DFT results

Formula; Space group; System; Method; Remark; Result
gaseous Ir(CH2CHCH2)(C2H5)I(CO)3; -; -; ωB97X-D3(BJ); -; electric dipole moment 3.75 D
H₃PO₄ attack on Si(OH)F₂-CH₂SiH₃ (a cluster representing SiC or SiCO) in water leading to Si–C cleavage; -; 3 additional explicit water molecules, 1 M etchant, associative mechanism; ωB97M-V/SMD//B3LYP-D4; this method missed its lab check; "ΔE_elec of the reactant complex vs. separated reactants -45.1 kJ/mol; electronic energy change from the separated reactants to the first transition state (forming the Si-O bond) -22.0 kJ/mol; electronic energy ΔE of the addition intermediate referenced to the free reactants -36.5 kJ/mol; electronic energy at the second saddle point (breaking Si···C bond, 2 transfers of H) with the separated reactants taken as zero 96.2 kJ/mol; Eel(product complex) − Eel(separated reactants) -103.7 kJ/mol"
GaAl3P4; P-43m; Na on Al's site, an ordered alloy; r²SCAN; -; "shortest Na–P bond length, q = 0 2.63 Å; distance of the Na atom from the lattice site, charge 0 0.21 Å; shortest Na–P bond length, q = -1 2.60 Å; distance of the Na atom from the lattice site, charge -1 0.21 Å"
bare monoclinic HfO2(-111); -; "C atom (bonded to 3 H and Si; one of 3 alike) of intact adsorbed SiMe3(NMe2), coverage 0.76 per nm²"; PBEsol ΔSCF on r²SCAN+rVV10 geometries; not checked against measurements; ΔEB(C 1s) relative to C bound to one Si and 3 H in gaseous (CH3)3SiN(CH3)2 0.20 eV